DFT results

crystal & system & functional & remark & W 4f7/2 binding energy (referenced to the Fermi level, calibrated to one measured line) [eV] & W 4f7/2 binding energy shift relative to the substrate peak [eV] \\
\hline
bare W(110) & surface W atom (bonded to 10 W, and to O and C of the adsorbate; level with the adsorbate-free surface's top heavy atom; one of 2 alike) beside intact adsorbed CoCp(CO)2, coverage 0.88 per nm² & PBEsol ΔSCF on r2SCAN+rVV10 geometries & its lab check passed, but had no case like this; at best metastable, as a reacted form is lower & 31.47 & 0.08 \\